DFT results

Within vdW-DF-cx, a neutral vacant O site (Va_O) (site 1 of 2) in monoclinic CuAsO₄ in #15 (36-atom cell, from the pure elements) (remark: doubtful: it includes the strain energy of another functional's geometry) is found to have a formation energy of 1.6 eV.
A (010) film of CrRh2 (about 14 Å thick ({10-10} on the underlying hexagonal axes), with Ir for the outermost Rh) was studied in r²SCAN, where its work function equals 5.5 eV.
Within r²SCAN, cubic RbK₂P (110) in #225 (14.0 Å film) is found to have an ionization energy of 2.5 eV.
A (001) slab of YIr₄Ga₆ (about 9 Å thick (on the ordered crystal's own axes)) was studied in vdW-DF2, where its work function equals 4.7 eV.
rhombohedral KBiSeTe in #160 was studied in PET-OMAD-S (machine-learned potential), where its formation energy equals -0.7 eV/atom.
A neutral vacant Au site (Va_Au) in tetragonal K₂AuBr₄ in #123 (28-atom cell, from the pure elements) was studied in PET-OMat-S (machine-learned potential), where its formation energy equals 0.5 eV.
Au substituting for Ga (Au_Ga) in Heusler Co₂MnGa in #225 (1 in 8) was studied in PBEsol+DMFT, where its largest lasting moment of a d shell in the paramagnet equals 3.393 μB and its largest instantaneous moment of a d shell equals 3.587 μB.
orthorhombic Sn₂SeSC₂N₂F₂ in #31 was studied in rev-vdW-DF2, where its volume equals 20 Å³/atom.
monoclinic ordered Cd₀.₄Zn₀.₆Se₀.₁S₀.₃Te₀.₆ in #8 was studied in PET-MAD-S 1.6+D3(BJ) (machine-learned potential), where its shear modulus (Hill average) equals 19.95 GPa, its Young's modulus (Hill average) equals 52.96 GPa, its highest zone-centre vibration of the computed cell equals 312.9 cm⁻¹, its energy of mixing from Cd2Zn3S2Te3 and Cd2Zn3Se2Te3 in the R3m structure equals -5.464 meV/atom, its Poisson's ratio (Hill average) equals 0.327 and its longitudinal speed of sound in a polycrystal equals 3.765 km/s.
Within HSE12s, tetragonal AuCu₄ (110) in #139 (7.7 Å film) (remark: doubtful: it includes the strain energy of another functional's geometry) is found to have a surface energy of 1.2 J/m2. Measurements on Cu0.8Au0.2 (alloy) find a mean surface energy of 1.16 J/m² (1123 K).
Within GGA-PBEsol, tetragonal RhPt₃Cu₁₂ in #123 is found to have a formation energy of -0.1 eV/atom.
tetragonal Sc₂AgGa₂ (100) in #127 (13.4 Å film) was studied in optB88-vdW, where its work function equals 3.5 eV.
Within MVS, a sheet of beta-As2Te3 in R-3m (1 layer) is found to have an ionization energy of 5.0 eV.
Within r²SCAN+rVV10, a neutral Ca-on-Ba antisite (Ca_Ba) in tetragonal BaSrCa₂Pt in #123 (30-atom cell, from the pure elements) is found to have a formation energy of 0.0 eV.
Within r²SCAN+D3(BJ), a neutral vacant As site (Va_As) in trigonal BaTiAs₂O₈ in #147 (36-atom cell) is found to have a net spin moment of the cell of 1 μB and a largest spin moment on one atom of 0.330 μB.
Within PBEsol+DMFT, CoPdP in P4/nmm is found to have a largest lasting moment of a d shell in the paramagnet of 0.027 μB and a largest instantaneous moment of a d shell of 1.353 μB.
Within HSE06+D3(BJ), P substituting for O in O1-NiO2 in P-3m1 (1 in 18) is found to have a computed widest gap near the Fermi level of 0.572 eV, a computed gap between filled and empty levels of 0.000 eV, a net spin moment of the cell of 1 μB and a largest spin moment on one atom of 0.628 μB.
rhombohedral Y₄Cu₂ZnGa in #166 was studied in GGA-PBEsol, where its density of states within about 0.4 eV of the Fermi level equals 0.879 states/eV per atom.
monoclinic TiMnO₄ (001) in #13 (9.7 Å film) was studied in HSE06 (remark: not the ground state), where its net magnetic moment equals 0.5 μB/atom.
Within rVV10, monoclinic ZrSnS₄ in #8 is found to have a bulk modulus of 36 GPa.
monoclinic ordered In₀.₆₂₅Al₀.₃₇₅As₀.₂₅Sb₀.₇₅ in #6 was studied in r²SCAN, where its lattice constant a equals 8.967 Å, its lattice constant b equals 4.451 Å and its lattice constant c equals 12.48 Å.
P substituting for As (P_As) (site 5 of 6) in triclinic Ga₂AlB₃As₆ in #1 (1 in 24) was studied in r²SCAN, where its substitution energy equals -0.3 eV.
MnCo2Al in Fm-3m was studied in GGA-PBEsol, where its volume equals 11 Å³/atom.
Si substituting for In (Si_In) (next to 4 P) in trigonal In₃Ga₃P₂As₄ in #156 (1 in 9) was studied in N12 (remark: doubtful), where its substitution energy equals 0.7 eV.